Simulation summary

Q: What does HSE06 on r²SCAN geometries give for an O atom (of a hydroxyl; neighbours Ga at 1.89 Å (which has 4 O), In at 2.31 Å (4 O); H at 0.975 Å; 0.97 Å from the defect) at interstitial H (charge -1; as a hydroxyl; nearest metals Ga at 2.5 Å, In at 2.8 Å, Zn at 3.1 Å, Ga at 3.2 Å and Zn at 5.4 Å) in amorphous InGaZnO4 of low density (5.24 g/cm³) (remark: such values missed their lab check; a learned potential made the glass; it may ionize in a larger cell; metals trap two of the electrons, and in HSE06 such forms are almost never as stable as charge +1; includes a lasting rearrangement of the glass)?
A: The electric quadrupole coupling constant C_Q of the O-17 nucleus is -6.54 MHz and the EFG asymmetry parameter η is 0.69.